MgY3Sn2 in P4/mmm
functional: DFT (PBEsol)
softest optical mode frequency at q = 0 (negative if unstable): 58.42 cm^-1

Ta3Nb in Cmcm
functional: PET-MAD-S 1.6 (machine-learned potential)
softest optical mode frequency at q = 0 (negative if unstable): 78.34 cm^-1

CaC<sub>2</sub> (calcium carbide) in I4/mmm, -1.2% (110) biaxial strain
functional: DFT (PBEsol)
softest optical mode frequency at q = 0 (negative if unstable): 220.8 cm^-1
⟨ε<sub>∞</sub>⟩: 4.264
n<sub>avg</sub> (long-wavelength limit, mean over directions): 2.065
expt.: unstrained CaC2 (tetragonal, I4/mmm): refractive index = 1.75 (at 589 nm, single value)

MgHg<sub>5</sub>S<sub>6</sub> (magnesium mercury sulfide) in C222
functional: r2SCAN meta-GGA
softest optical mode frequency at q = 0 (negative if unstable): 18.71 cm^-1

Ti<sub>6</sub>Y<sub>2</sub>N (titanium yttrium nitride) in P-3m1
functional: PET-OMAD-S (machine-learned potential)
softest optical mode frequency at q = 0 (negative if unstable): 103.4 cm^-1

Ag-Au-Al compound Ag<sub>2</sub>AuAl in P4/mmm
functional: PET-OMAD-S (machine-learned potential)
softest optical mode frequency at q = 0 (negative if unstable): 71.77 cm^-1

Ti-Mo-Cu compound Ti<sub>2</sub>MoCu in Fm-3m
functional: PET-OMat-S (machine-learned potential)
softest optical mode frequency at q = 0 (negative if unstable): 179.4 cm^-1

Ti5Mo4Ni in P4/mmm
functional: EAM (force field)
softest optical mode frequency at q = 0 (negative if unstable): 71.75 cm^-1